RPBE run on H at an asymmetric GB (Σ75, misorientation angle 52.2°, planes (3 -4 0)/(2 -11 10)) in W (bcc), lowest-energy configuration found, 2.66 solute atoms/nm² (remark: not checked against measurements) finished: per-solute average segregation energy vs. the ground-state site in bulk W, negative if bound = -1.08 eV